Computed values

r²SCAN run on tetragonal InMg2SiSr in I4mm finished: modulus of the magnesium nuclear quadrupole coupling e²Qq/h = 3.18 MHz, highest Mg NQR frequency = 0.843 MHz, In-site V_zz = -1.96 ×10²¹ V/m², In-site field-gradient asymmetry parameter = 0.00, modulus of the indium nuclear quadrupole coupling e²Qq/h = 36.5 MHz, highest In NQR frequency = 6.08 MHz
r²SCAN run on Cu5O4(AsO4)2 in P-1 finished: As-site V_zz = -8.11 ×10²¹ V/m², As-site field-gradient asymmetry parameter = 0.53, modulus of the arsenic nuclear quadrupole coupling e²Qq/h = 61.0 MHz, highest As NQR frequency = 31.9 MHz
r2SCAN shifted to the HSE06 gap + spin-orbit coupling run on K2Na3TlBr6 in C2/m finished: long-wavelength index of refraction = 1.78, high-frequency relative permittivity = 3.16, real part of the complex refractive index at 589 nm = 1.82, Δn(λ → ∞) = 0.028, double refraction for 589 nm light = 0.033, Abbe value = 23
r2SCAN+U+rVV10 shifted to the HSE06 gap run on Fr2VI5 in Fmm2 finished: theoretical optical absorption onset relative to E_g = 0.31 eV, direct absorption edge (α = 10 μm⁻¹) = 2.84 eV, α_direct at λ = 589 nm = 0.080 per μm, ideal solar cell efficiency for a 0.5 μm thick absorber with direct absorption only = 14.9 %
HSE06 run on monoclinic Cl6FrMo in C2/c finished: size of the largest magnetic moment inside any molybdenum atomic sphere = 0.70 Bohr magnetons
r²SCAN run on monoclinic P2SSe3Y6 in C2/m finished: elastic stiffness constant C44 = 86.2 GPa, elastic stiffness constant C55 = 47.6 GPa, elastic stiffness constant C66 = 41.5 GPa, elastic stiffness constant C15 = 21.2 GPa, elastic stiffness constant C25 = -11.1 GPa, elastic stiffness constant C35 = -8.5 GPa
r2SCAN+rVV10 run on monoclinic AgCa2LaTe4 in P2/m finished: volume = 31.8 Å³/atom
r2SCAN+rVV10 run on orthorhombic BaGa4Te7 in Pmn21 finished: electron DOS effective mass = 1.1 m_e, N_c at room temperature = 2.8e+19 cm^-3, gap to the next-higher conduction band = 0.30 eV, hole eff. mass = 0.76 m_e, density-of-states mass m_d* for holes = 1.7 m_e, effective density of states in the valence band at room temperature = 5.6e+19 cm^-3